formula, symmetry, method, remark, formation energy [eV per atom], experimental value
BaBi2Zn2, "I4/mmm, no. 139", SOGGA, doubtful: it includes the strain energy of another functional's geometry, -0.4, -
BaAg2SnS3Se, P1, MACE-MPA-0 (machine-learned potential), -, -0.8, -
post-perovskite MgO3Si, -, HSE06, -, -2.7, "MgO3Si (enstatite (orthorhombic), Pbca): formation enthalpy = -1545.6 kJ/mol (298.15 K)"
Ag7AuBi2In4Sb2, "Cm, no. 8", PBEsol, -, 0.0, -
Ru4Ti5W, "P4/mmm, no. 123", HSE06, doubtful: it includes the strain energy of another functional's geometry, -0.8, -
HgBiAs, P3m1, PET-OMat-S (machine-learned potential), doubtful: it relaxed to a cell whose proportions differ from the given one's by over 8%, 0.1, -
Ag3Pt, "R-3m, no. 166", PBEsol, -, 0.0, -
Al4NP3, "Cm, no. 8", PBEsol, -, -0.6, -
Mo3NbW2, "Cmmm, no. 65", HSE06, doubtful: it includes the strain energy of another functional's geometry, -0.1, -
CoIn8, "P-62m, no. 189", PBEsol, -, 0.0, -
Cs2CaSe2, Ibam, PBEsol, -, -1.4, -
Ba2Ca7, P-31m, OFR2, doubtful: it includes the strain energy of another functional's geometry, 0.0, -